Task: estimate the B2GP-PLYP-D3(BJ)//ωB97X-D3(BJ) result for the gas-phase dissociative ionization e⁻ + AlMe2Et → AlMe2⁺ + C2H5 + 2 e⁻ (remark: not checked against measurements).
Answer: thermochemical threshold energy at 0 K 9.30 eV

Q: What does HSE06 hybrid DFT give for the (V_{O} + V_{O}) complex in zircon-type HfSiO4 (in its lowest form at each charge) (remark: the supercell may bias an open shell's anisotropy; not checked against measurements)?
A: The transition level above the valence band top at a hydrostatic volume change of -1.5% (+2/+1) is 3.326 eV, the transition level above the valence band top at a hydrostatic volume change of +1.5% (+2/+1) is 3.463 eV, the transition level above the valence band top at +2% biaxial strain in the (001) plane (+2/+1) is 3.480 eV, the transition level above the valence band top at -1% strain under uniaxial stress along [100] in the most favourable orientation (+2/+1) is 3.405 eV and the transition level above the valence band top at +1% strain under uniaxial stress along [100] in the most favourable orientation (+2/+1) is 3.450 eV.

Task: estimate the RPBE result for the (334) symmetric tilt boundary between bcc Fe grains with a Σ17 misorientation about [1-10] (remark: the same calculation in r2SCAN missed its lab check).
Answer: grain boundary energy 1.474 J/m²

Task: estimate the transition-state theory on optB88-vdW//r2SCAN+rVV10 result for 1,2-ethanedithiol adsorbed on clean (0001) facet of Ru (1.01 nm² cell, gas at 10 Pa) (remark: not checked against measurements).
Answer: log10 of the equilibrium fractional coverage by the intact molecule, ignoring reactions (250 °C) 0.0

Task: estimate the dielectric-dependent range-separated hybrid r2SCAN result for Sn on Se's site in free-standing monolayer 2H-WSe2 (remark: such values missed their lab check).
Answer: transition level above valence band (+1/0) 0.44 eV, transition level below conduction band (+1/0) 2.14 eV, transition level relative to the vacuum level (+1/0) -5.33 eV, transition level above valence band (0/-1) 1.54 eV, transition level below conduction band (0/-1) 1.03 eV and transition level relative to the vacuum level (0/-1) -4.22 eV

Task: estimate the ωB97X-D3(BJ) result for gaseous Ca(O2CH)2 (name: bis(formato)calcium).
Answer: zero-point energy 1.276 eV

Q: What does detailed balance with unit sticking on optB88-vdW//rev-vdW-DF2 give for SiBr2I2 adsorbed on Si-terminated tetragonal MoSi2(112) (remark: the same calculation in rev-vdW-DF2 missed its lab check on binding energies; an adsorbate has partly split)?
A: The log10 of the desorption rate constant in s⁻¹ (200 °C) is -3.5, the log10 of the desorption rate constant in s⁻¹ (300 °C) is -0.1 and the log10 of the desorption rate constant in s⁻¹ (400 °C) is 2.3.

Task: estimate the B2GP-PLYP-D3(BJ)//ωB97X-D3(BJ) result for the loss of SiH3O from SnCl3(OSiH3) to give SnCl3 in the gas phase (remark: not checked against measurements).
Answer: bond dissociation energy at 0 K 3.87 eV